Calculated properties

underdense amorphous InGaZnO₄ of density 5.24 g/cm³, In atom (bonded to 5 O; to 4 O without the defect; 3.43 Å from the defect) at an O vacancy (charge +2; the missing O was bonded to 3 In and 1 Zn; nearest metals In at 2.4 Å, In at 2.6 Å, Zn at 2.8 Å, In at 3.2 Å and Zn at 3.3 Å) by HSE06 on r2SCAN geometries (remark: such values missed their lab check, which had only other elements; a learned potential made the glass; includes a lasting rearrangement of the glass; the sign means little, as η is near 1) -> QCC C_Q for In-115 241 MHz